Calculated properties

Compound & Symmetry & Functional & Remark & Result \\
\hline
Pb2ScSbO6 & C2/c & r2SCAN & - & calculated smallest direct gap 3.24 eV; calculated E$_{g}$^SOC 2.93 eV \\
K2NaPO4 & I-4 & HSE06 & - & calculated smallest direct gap 6.03 eV; calculated E$_{g}$^SOC 5.92 eV \\
monoclinic Sr$_{2}$LaMoO$_{6}$ & C2/m & HSE06 & - & calculated smallest direct gap 1.66 eV \\
monoclinic Ca$_{6}$Ni$_{5}$O$_{15}$ & P2$_{1}$ & HSE06 & - & calculated smallest direct gap 2.52 eV \\
tetragonal Rb$_{4}$ZrS$_{4}$ & P4$_{2}$/nmc & HSE06 & - & calculated smallest direct gap 4.15 eV; calculated E$_{g}$^SOC 4.13 eV \\
triclinic C$_{11}$H$_{12}$O$_{6}$ & P$\bar{1}$ & HSE06 & - & calculated smallest direct gap 4.08 eV; calculated E$_{g}$^SOC 4.03 eV \\
monoclinic LiPbAcTe$_{3}$ & P2$_{1}$/m & r2SCAN+rVV10 & - & calculated smallest direct gap 1.85 eV; calculated E$_{g}$^SOC 1.42 eV \\
KSbO3-type Bi$_{3}$Ru$_{3}$O$_{11}$ & - & HSE06 & - & calculated smallest direct gap 0.53 eV \\
monoclinic Ho(C$_{2}$O$_{4}$)F·4H$_{2}$O & C2/c & HSE06 & 4f levels left out & calculated smallest direct gap 5.75 eV \\
Cs2MgS2 & Ibam & HSE06 & - & calculated smallest direct gap 4.13 eV; calculated E$_{g}$^SOC 3.85 eV \\
tetragonal Sr$_{5}$Bi$_{3}$O & I4/mcm & HSE06 & - & calculated smallest direct gap 0.13 eV \\
Rb6Au2BrCl3 & C2/m & HSE06 & - & calculated smallest direct gap 3.88 eV; calculated E$_{g}$^SOC 3.61 eV; calculated minimum direct band gap with spin-orbit coupling 3.82 eV \\
AuCN & P6mm & r2SCAN+rVV10 & - & calculated smallest direct gap 1.43 eV; calculated E$_{g}$^SOC 0.86 eV \\
trigonal Ra$_{3}$Si$_{6}$O$_{9}$N$_{4}$ & P3 & r2SCAN & - & calculated smallest direct gap 5.00 eV; calculated E$_{g}$^SOC 4.76 eV \\
monoclinic Cs$_{3}$KSb$_{2}$O$_{5}$ & Cm & r2SCAN+rVV10 & - & calculated smallest direct gap 3.23 eV; calculated E$_{g}$^SOC 3.19 eV \\
C10H10ClNO3 & P-1 & HSE06 & - & calculated smallest direct gap 3.19 eV; calculated E$_{g}$^SOC 3.17 eV \\